Simulation summary

RPBE run on FeCo2, film with its surfaces parallel to the (0001) planes, ~12 Å slab cut parallel to the {111} planes of the cubic parent structure finished: magnetic moment = 1.97 μB/atom
DFT (r2SCAN) run on Co, (001) film, about 14 Å thick finished: magnetic moment = 1.83 μB/atom
rSCAN run on Mn2SeSO8 (#38) finished: magnetic moment = 0.83 μB/atom
RPBE run on CoAg(11-20) (#187), 6.8 Å thick finished: magnetic moment = 0.87 μB/atom
DFT (LDA) run on Ni (Fm-3m) finished: magnetic moment = 0.60 μB/atom [measured: saturation moment per atom 0.61 μB (fcc, 0 K)]
DFT (PBE) run on CrGaS2Br2 (Pmm2), sheet, 1 layer finished: magnetic moment = 0.50 μB/atom
DFT (PBE) run on VMn2Si(110) (#225), 5.9 Å thick (remark: doubtful) finished: magnetic moment = 0.58 μB/atom
DFT (PBE) run on CdO, film with its surfaces parallel to the (001) planes, roughly 12 Å in thickness, outermost Cd sites occupied by Fe finished: magnetic moment = 0.82 μB/atom
DFT (PBEsol) run on Na4CuPdF8 (#2) finished: magnetic moment = 0.07 μB/atom
DFT (PBE) run on MnPdSi (P-62m) finished: magnetic moment = 1.01 μB/atom
DFT (PBE) run on rutile MoO2 (P42/mnm), (100) surface, 11.7 Å film finished: magnetic moment = 0.65 μB/atom
DFT (PBEsol) run on hexagonal Gd2O3(0001) (#164), 17.5 Å thick finished: magnetic moment = 2.80 μB/atom